Simulation summary

With r2SCAN+D3(BJ), we obtain for a neutral nitrogen-site vacancy (V_{N}) (next to 4 In) in ordered In0.75Al0.25N (space group Pmm2, #25) (32 atoms/cell) a theoretical largest spacing between adjacent energy levels near the Fermi level of 1.779 eV and a theoretical gap between the highest occupied and lowest unoccupied levels of 0.000 eV.

With HSE, we obtain for Co8Sn (space group I4/mmm) a theoretical band-gap energy of 0.00 eV.

Calculations on Mo3Zn2N (space group P4132, #213) with TM (remark: doubtful: it includes the strain energy of another functional's geometry) yield an E_form of -0.23 eV/atom.

With GAM, we obtain for Mg5CdSe6 (space group C2/m, #12) (remark: doubtful: it includes the strain energy of another functional's geometry) an E_form of -0.60 eV/atom.